When CsCu3S2 (cesium copper sulfide) [P-3m1, trigonal] (uniaxial strain ε = -3% along [1-100]) is calculated with GGA-PBE (remark: doubtful), the electron band mass is 0.48 m_e.
We ran PET-OMat-S (machine-learned potential) on titanium orthosilicate [Cmmm, orthorhombic] (+1.6% biaxial strain parallel to (010)) and found that its strain energy is 10.51 meV per atom and its average in-plane normal stress (+ tensile, − compressive) is 10.83 GPa.
When GeBiSb3Te7 [P3m1, trigonal] (+1% biaxial strain parallel to (0001)) is calculated with PBE0@PBE (remark: doubtful: the step to a band edge, which was taken from another method's bands, may not hold here), the calculated bandgap is 0.74 eV.
When ZrNbMo2 [P2/m] is calculated with PET-MAD-S 1.6 (machine-learned potential), the lowest optical-branch frequency at the BZ center (negative for an imaginary mode) is 131.3 cm^-1.
We ran GGA-PBE on intermetallic Ag2In [P63/mmc, hexagonal] and found that its average volume per atom is 19.7 Å3/atom.
We ran GGA-PBEsol on intermetallic TiMoRu2 [P4/mmm, tetragonal] (remark: without LO-TO splitting) and found that its highest Γ-point phonon frequency is 283 cm^-1.
When Na2Zn3Te4 (sodium zinc telluride) [P-43m, cubic] is calculated with GGA-PBE, the calculated E_g^dir is 1.148 eV.
When Zr3SnO8 [Immm] is calculated with GGA-PBEsol, the average volume per atom is 12.6 Å3/atom.
We ran GGA-PBEsol on In4BrClI2 [Cm] (at 0.5 GPa) and found that its average volume per atom is 31.4 Å3/atom.
When ordered CuIn0.5Ga0.5O2 [C2/m, monoclinic] is calculated with r2SCAN meta-GGA, the electron band mass is 0.48 m_e.
When NiFe [C2/m] (-0.8% uniaxial strain along [001]) is calculated with PET-OMat-S (machine-learned potential), the strain energy is 0.543 meV per atom and the σ (uniaxial, tension positive) is -1.887 GPa.
We ran GGA-PBE on NiCu8Sb3 (nickel copper antimonide) [I-4m2, tetragonal] (uniaxial [001] strain of +1%, laterally clamped) and found that its calculated bandgap is 0.00 eV.
We ran rev-vdW-DF2 on calcium titanate [Amm2, orthorhombic] and found that its calculated bandgap is 2.16 eV. As measured, CaTiO3 (Pnma) has a band gap of 3.5 eV (approximate value).
We ran GGA-PBEsol on TaNbO5 (tantalum niobium oxide) [Cm, monoclinic] (+2.25% shear deformation between [100] and [010]) and found that its strain energy is 0.416 meV per atom and its tangential stress is 0.425 GPa.
We ran r2SCAN meta-GGA on a two-dimensional crystal of InSbTe2Se (remark: doubtful) and found that its electron affinity χ is 5.15 eV.
When Pb2MgFeO4 (lead magnesium iron oxide) [Pmmm, orthorhombic] is calculated with MACE-MPA-0 (machine-learned potential), the average volume per atom is 15.1 Å3/atom.
We ran DFT-LDA on ordered Sc0.5Al0.5N [P3m1, trigonal] (pressure: 3 GPa) and found that its relative permittivity ε_r (electronic contribution, averaged over directions) is 5.930.
We ran GGA-PBE on intermetallic LiHg [Pm-3m, cubic] (keeping the LiMg lattice) and found that its mean density of states in a window of roughly ±0.2 eV centred on E_F is 0.334 states/eV per atom and its average Fermi velocity is 11.11 10⁵ m/s.
When ordered Mg0.5Cd0.5Ga2O4 [F-43m, cubic] (+2% biaxial strain parallel to (001)) is calculated with GGA-PBE, the D_calc is 5.572 g cm⁻³, the average nearest-neighbor distance ⟨d_NN⟩ is 2.021 Å, the d_min(Mg–first shell) is 2.051 Å, the longest Mg bond length in the first coordination shell is 2.051 Å and the strain along the (001) plane normal is -2.600 %.
We ran GGA-PBEsol on Ba2SrZr3O9 [Cmmm] and found that its formation energy per atom is -3.40 eV per atom.
We ran GLLB-SC on ordered Ga0.25Al0.75As0.25Sb0.75 [Cm, monoclinic] (+2% biaxial strain parallel to (100)) and found that its calculated E_g^dir is 0.706 eV.
When L12 Mg3Sn is calculated with GGA-PBEsol, the mean density of states in a window of roughly ±0.2 eV centred on E_F is 0.396 states/eV per atom, the G_H is 25.53 GPa, the E_VRH is 64.66 GPa, the C11 is 83.19 GPa, the C12 is 27.56 GPa and the C44 is 24.11 GPa.
We ran r2SCAN meta-GGA on Mg2TiSiO6 [R-3, rhombohedral] (R-3 ordering, 0% unlike pairs) and found that its D_calc is 3.861 g cm⁻³, its average nearest-neighbor distance ⟨d_NN⟩ is 1.859 Å, its a-axis length is 4.886 Å and its unit cell dimension c is 27.53 Å.
When CdBi2O6 (cadmium bismuth oxide) [P42/mnm, tetragonal] is calculated with MACE-MPA-0 (machine-learned potential), the lowest optical-branch frequency at the BZ center (negative for an imaginary mode) is 59.50 cm^-1.